At the DFT-PBEsol level, NiPtPd8Bi2 in C2/m (external pressure of 1.5 GPa) shows a density of states N(E) averaged over approximately E_F ± 0.4 eV of 0.875 states/eV per atom.

According to DFT-PBEsol, W3Zn2CdAl6 in Fmmm has a density of states N(E) averaged over approximately E_F ± 0.4 eV of 0.135 states/eV per atom.

According to GAM, CrAuSe4 in P2/m has a density of states N(E) averaged over approximately E_F ± 0.4 eV of 0.216 states/eV per atom and a largest atomic spin magnetic moment of 3.425 μB.

According to DFT (r2SCAN), Mg3Y6Cu2Ni in Cmmm has a density of states N(E) averaged over approximately E_F ± 0.4 eV of 0.703 states/eV per atom.

According to DFT-PBEsol, Cr2IrRh in P4/mmm has a density of states N(E) averaged over approximately E_F ± 0.4 eV of 1.066 states/eV per atom and a highest zone-center phonon frequency of the computed cell of 253.3 1/cm.

At the DFT-PBEsol level, Al3N2As in P6_3mc shows a density of states N(E) averaged over approximately E_F ± 0.4 eV of 0.177 states/eV per atom.

According to DFT (r2SCAN), Mo3WGe8 in Immm has a density of states N(E) averaged over approximately E_F ± 0.4 eV of 0.206 states/eV per atom, a highest zone-center phonon frequency of the computed cell of 265.6 1/cm and a mixing enthalpy with respect to I4/mmm WGe2 and I4/mmm MoGe2 of -1.220 meV/atom.

According to HSEsol, Mo8CrW in P-1 has a density of states N(E) averaged over approximately E_F ± 0.4 eV of 0.477 states/eV per atom and a mixing enthalpy with respect to I4/m Mo4Cr and I4/m Mo4W of 9.811 meV/atom.